| crystal | theory | log10 of the forward rate coefficient in s⁻¹ at 200 °C | log10 of the forward rate coefficient in s⁻¹ at 300 °C | log10 of the forward rate coefficient in s⁻¹ at 400 °C | log10(k_rev/s⁻¹) at 300 °C, per site at unit coverages |
|---|---|---|---|---|---|
| the reaction CH3CH2CH2C* → CH3CH2CHC* + H* on Al-terminated Al3Ti(110) | harmonic transition-state theory on RPBE//rev-vdW-DF2 | 6.2 | 7.3 | 8.2 | 10.3 |